Task: estimate the PBEsol on rescaled r²SCAN geometries result for a free-standing 0.8 nm diameter [100] nanowire of TaAs (space group I41md) (10 atoms per repeat, as Ta5As5).
Answer: Fermi-level DOS per atom 0.154 states/(eV atom)

Q: What does r²SCAN give for a free-standing 1.12 nm thick (111) film of IrAl (space group Pm-3m) (13 atomic layers, both faces Al-terminated)?
A: The Fermi-level DOS per atom is 0.277 states/(eV atom).

Q: What does LDA on PBEsol geometries give for amorphous Re₂Al (a-Re₂Al) (prepared by the melt-quenching technique) (remark: not fully relaxed; a learned potential made the glass)?
A: The DOS(EF) is 0.64 states/(eV atom) and the energy above the I4/mmm crystal is 0.332 eV/atom.

Q: What does LDA on PBEsol geometries give for randomly distributed B interstitials in Al (aluminum) (space group Fm3̄m, #225) (c = 12.0/100 per lattice site)?
A: The Fermi-level DOS per atom is 0.39 states/(eV atom).

Task: estimate the RPBE on rescaled r²SCAN geometries result for a freestanding 0.65 nm thick membrane with (112̄0) surface orientation, made of Pd₂Si (palladium silicide) (space group P6̄2m, #189) (10 atomic layers thick, different top and bottom surfaces, top Pd-terminated and truncated 0.44 Å above the next Pd layer down).
Answer: Fermi-level DOS per atom 0.349 states/(eV atom)

Q: What does r²SCAN give for an unsupported Ø 1.21 nm nanowire with [100] axial orientation, made of NiSi₂ (nickel disilicide) (space group Fm3̄m, #225) (48 atoms/cell, cell formula Ni₁₆Si₃₂)?
A: The Fermi-level DOS per atom is 0.272 states/(eV atom).

Task: estimate the GGA-PBEsol result for random substitution of rhodium by chlorine in RhAl (rhodium aluminide) (space group Pm3̄m, #221) (defect-to-lattice-site ratio 6.1:100, corresponding to 12% of the rhodium positions) (remark: many defects may have changed form on relaxing).
Answer: Fermi-level DOS per atom 0.26 states/(eV atom)

Q: What does r²SCAN on PBEsol geometries give for randomly distributed O interstitials in PtSi (platinum silicide) (space group Pnma, #62) (c = 12.0/100 per lattice site) (remark: the perfect host distorts too; the lattice partly rebuilt itself on relaxing; a cell changed shape, which a film might not allow; not fully relaxed)?
A: The Fermi-level DOS per atom is 0.23 states/(eV atom).

Task: estimate the PBEsol + non-self-consistent spin-orbit coupling on rescaled r²SCAN geometries result for a freestanding 1.9 nm thick membrane with (110) surface orientation, made of RuAl (ruthenium aluminide) (space group Pm3̄m, #221) (9-layer slab) (remark: functionals differ widely on its moments).
Answer: Fermi-level DOS per atom 0.868 states/(eV atom)

Q: What does RPBE on rescaled r²SCAN geometries give for a freestanding 0.66 nm thick membrane with (100) surface orientation, made of CoSi (cobalt monosilicide) (space group P2₁3, #198) (12 atomic layers, both surfaces ending in Co/Si, truncated 0.87 Å above the next Co/Si layer, ordered top-side N adsorbate layer, 5.2 × 10¹⁴ atoms/cm²) (remark: functionals differ widely on its moments)?
A: The DOS at EF per conductor atom is 0.752 states/(eV atom).

Q: What does LDA on PBEsol geometries give for randomly placed Al atoms on Zr sites in Al3Zr (space group Pm-3m) (5.8 per 100 lattice sites, or 23% of the Zr sites)?
A: The Fermi-level DOS per atom is 0.37 states/(eV atom).

Q: What does LDA on PBEsol geometries give for random substitution of titanium by silicon in TiSi (titanium monosilicide) (space group Pnma, #62) (defect-to-lattice-site ratio 12.0:100, corresponding to 24% of the titanium positions) (remark: the lattice partly rebuilt itself on relaxing)?
A: The Fermi-level DOS per atom is 0.52 states/(eV atom).

Q: What does r²SCAN give for a freestanding 1.35 nm thick membrane with (100) surface orientation, made of Ir (iridium) (space group Fm3̄m, #225) (7-layer slab)?
A: The Fermi-level DOS per atom is 1.01 states/(eV atom).

Q: What does GGA-PBEsol give for random substitution of cobalt by phosphorus in Co (cobalt) (space group P6₃/mmc, #194) (concentration of 6.2 per 100 lattice sites, magnetic moments initialized parallel)?
A: The Fermi-level DOS per atom is 0.89 states/(eV atom).

Q: What does r²SCAN on PBEsol geometries give for randomly placed Hf vacancies in HfSi2 (space group Cmcm) (5.9 per 100 lattice sites, or 18% of the Hf sites)?
A: The Fermi-level DOS per atom is 0.25 states/(eV atom).

Task: estimate the PBEsol + non-self-consistent spin-orbit coupling on rescaled r²SCAN geometries result for a freestanding 0.84 nm thick membrane with (101̄0) surface orientation, made of MoP (molybdenum phosphide) (space group P6̄m2, #187) (non-symmetric slab, 6 layers of atoms, phosphorus-terminated upper face decorated with ordered fluorine adatoms at an areal density of 9.7 nm⁻²).
Answer: DOS at EF per conductor atom 0.681 states/(eV atom)

Task: estimate the RPBE on rescaled r²SCAN geometries result for a freestanding 3.1 nm thick membrane with (100) surface orientation, made of CoSi₂ (cobalt disilicide) (space group Fm3̄m, #225) (23-layer slab, Si-terminated on both sides).
Answer: Fermi-level DOS per atom 0.388 states/(eV atom)

Q: What does PBEsol on rescaled r²SCAN geometries give for a freestanding 0.72 nm thick membrane with (100) surface orientation, made of NiAl (nickel monoaluminide) (space group Pm3̄m, #221) (5-atomic-layer slab, Al termination on both surfaces, ordered O overlayer adsorbed on the upper one at a coverage of 6.1 atoms/nm²)?
A: The DOS at EF per conductor atom is 0.591 states/(eV atom).

Task: estimate the LDA on PBEsol geometries result for random substitution of tantalum by aluminum in Ta₂N (ditantalum nitride) (space group P3̄m1, #164) (defect-to-lattice-site ratio 12.1:100, corresponding to 18% of the tantalum positions).
Answer: Fermi-level DOS per atom 0.34 states/(eV atom)

Q: What does RPBE on rescaled r²SCAN geometries give for a freestanding 0.71 nm thick membrane with (111) surface orientation, made of Au (gold) (space group Fm3̄m, #225) (3-layer slab)?
A: The Fermi-level DOS per atom is 0.333 states/(eV atom).

Q: What does r²SCAN on PBEsol geometries give for random substitution of silicon by niobium in NbSi₂ (niobium disilicide) (space group P6₂22, #180) (defect-to-lattice-site ratio 3.2:100, corresponding to 5% of the silicon positions)?
A: The Fermi-level DOS per atom is 0.38 states/(eV atom).

Q: What does r²SCAN give for an unsupported Ø 0.75 nm nanowire with [111] axial orientation, made of Ta (tantalum) (space group Im3̄m, #229) (7-atom repeat unit) (remark: magnetic here, unlike the bulk, perhaps spuriously; functionals differ widely on its moments)?
A: The Fermi-level DOS per atom is 1.00 states/(eV atom).

Q: What does GGA-PBEsol give for random substitution of rhodium by silicon in Rh (rhodium) (space group Fm3̄m, #225) (c = 2.9/100 per lattice site)?
A: The Fermi-level DOS per atom is 1.2 states/(eV atom).

Task: estimate the PBEsol on rescaled r²SCAN geometries result for a freestanding 2.32 nm thick membrane with (100) surface orientation, made of Cu (copper) (space group Fm3̄m, #225) (13-layer slab).
Answer: Fermi-level DOS per atom 0.291 states/(eV atom)